Simulation summary

According to rev-vdW-DF2, WMoSeS3 [P3m1] (remark: doubtful: it includes the strain energy of another functional's geometry) has a mixing energy relative to WMoSe4 and WMoS4 in the P-6m2 structure of -2.241 meV/atom.